DFT results

At the r²SCAN level, Ca3La4O9 (R32) shows a ρ of 4.848 g/cm^3, a mean nearest-neighbour (NN) spacing of 2.285 Å, an a-axis lattice constant of 6.049 Å, a length of lattice vector c of 26.58 Å and a mean first-shell distance at the Ca site of 2.483 Å. At the MS0 level, Y2LuAlO (P4/mmm, No. 123) (at 5 gigapascals) shows a near-Fermi-level density of states (DOS, window half-width ≈ 0.2 eV) of 0.561 states/eV per atom. At the PET-OMat-S (machine-learned potential) level, Ga2AlAsSb2 (P3m1, No. 156) shows a cell volume per atom of 28.1 Å^3/atom. At the LDA level, Ga7AlSe8 (P3m1, No. 156) (remark: doubtful: it includes the strain energy of another functional's geometry) shows a formation enthalpy of -0.56 eV atom⁻¹. At the HSE06 level, ScAg3As2O8 (C2/m) (at 4 GPa) shows an a-axis lattice constant of 9.004 Å, a cell length b of 5.685 Å, a length of lattice vector c of 7.139 Å, a ρ of 5.888 g/cm^3, a mean nearest-neighbour (NN) spacing of 1.824 Å and a shortest Sc–X distance (X in the first shell) of 2.088 Å. At the r²SCAN level, Rh5Co (P4/mmm, No. 123) (at 6 gigapascals) (remark: doubtful) shows a magnetization M of 0.00 μB per atom. At the PET-OMat-S (machine-learned potential) level, Fe3GeAl2 (P4/mmm, No. 123) shows a bulk elastic modulus of 167 GPa. At the BEEF-vdW level, PbSnSe2 (P4/mmm, No. 123) (+1.6% equibiaxial strain in (001), other strain components zero) shows a calculated band gap of 0.00 eV. According to LDA, K2MgSnS4 (I-42m, No. 121) has a direction-averaged optical dielectric constant of 4.595, a long-wavelength refractive index n∞ averaged over polarisation directions of 2.144 and a birefringence Δn (ne − no) of 0.158. At the r2SCAN+D3(BJ) level, Hf2PS2 (R-3m, No. 166) shows a formation enthalpy of -1.69 eV atom⁻¹. According to r²SCAN, GaAl4As2P3 (I-4m2, No. 119) has a calculated band gap of 1.67 eV. According to GGA-PBEsol, Ti3MoAl2 (P4/mmm, No. 123) (remark: doubtful) has a c-axis resistivity–mean free path product of 26.46 10⁻¹⁶ Ω m². According to HSE06, TiSiC2 (R3m, No. 160) has a C13 of 102.7 GPa, a C33 of 412.2 GPa, a C44 of 34.36 GPa and a polycrystalline Poisson's ratio ν (Hill average) of 0.328. According to GGA-PBEsol, Ruddlesden–Popper Cs3Cd2Cl7 has a cell volume per atom of 30.7 Å^3/atom. At the r²SCAN level, Cs2TeBr4I2 (I4/mmm, No. 139) shows a formation enthalpy of -1.28 eV atom⁻¹. According to r²SCAN, HfTi2N2 (Immm, No. 71) (at 5 gigapascals) has a cell volume per atom of 12.0 Å^3/atom. At the HISS level, Na2BaSrSb2 (P-4m2, No. 115) shows a Debye temperature from elastic constants of 177.6 K. According to GGA-PBEsol, Ca2Al3GaTe8 (Pm) has a wavenumber of the lowest-lying optical phonon at the Brillouin zone centre (negative if imaginary) of 33.74 cm-1. According to GGA-PBEsol, Sb3GaS3Se3 (R3) (remark: without LO-TO splitting) has an ω_max(Γ) of 275 cm-1. According to r²SCAN, BaTiN2 (P4/nmm, No. 129) (remark: doubtful) has an electron effective mass of 0.31 m0. At the r2SCAN+SOC level, RuAl2 (P4/mmm) shows a near-Fermi-level density of states (DOS, window half-width ≈ 0.4 eV) of 0.376 states/eV per atom. At the r²SCAN level, TaTiCrRu (P4mm, No. 99) shows a magnetization M of 0.19 μB per atom. At the GGA-PBEsol level, LiAgAl2 (P4/mmm) shows a near-Fermi-level density of states (DOS, window half-width ≈ 0.2 eV) of 0.307 states/eV per atom, a Fermi-surface average of vF of 7.171 10⁵ m/s, a direction-averaged Drude plasma frequency of 6.095 eV, an intraband plasma energy for polarisation parallel to the basal plane of 6.658 eV, a Drude plasma energy ħω_p along the c axis of 4.772 eV and a direction-averaged resistivity scaling figure of merit (ρ0λ) of 12.64 10⁻¹⁶ Ω m². At the r2SCAN+rVV10 level, AlCo3Ge2 (P6/mmm, No. 191) (using the SnCo3Ge2 cell parameters) shows a near-Fermi-level density of states (DOS, window half-width ≈ 0.2 eV) of 0.684 states/eV per atom, a near-EF spin polarization of -49.83 % and a maximum site-projected spin moment of 0.166 μ_B. According to HSE12, V2Ru3Zn (P4/mmm, No. 123) (uniaxial [001] strain of -0.8%) has a calculated band gap of 0.00 eV. According to LDA, TaRu2In (Fm-3m, No. 225) has a near-Fermi-level density of states (DOS, window half-width ≈ 0.2 eV) of 0.158 states/eV per atom and a Fermi-surface average of vF of 2.922 10⁵ m/s. At the optB88-vdW level, BaClBr (R-3m, No. 166) shows a calculated lowest direct bandgap of 5.284 eV. At the r²SCAN level, WTi3C4 (I4/mmm) shows a near-Fermi-level density of states (DOS, window half-width ≈ 0.2 eV) of 0.282 states/eV per atom. According to r²SCAN, LuTaSe4 (P2/c) (-3% uniaxial strain along [010], other dimensions held) (remark: without LO-TO splitting) has an ω_max(Γ) of 275 cm-1. At the LDA level, Ti2TaAl5 (Pmmm, No. 47) shows a formation enthalpy of -0.39 eV atom⁻¹. At the r²SCAN level, Ni3Zn (P4/mmm, No. 123) shows a magnetization M of 0.40 μB per atom. At the AM05 level, RuCuGa2 (P4/mmm, No. 123) shows a near-Fermi-level density of states (DOS, window half-width ≈ 0.2 eV) of 0.471 states/eV per atom and a Fermi-surface average of vF of 5.568 10⁵ m/s.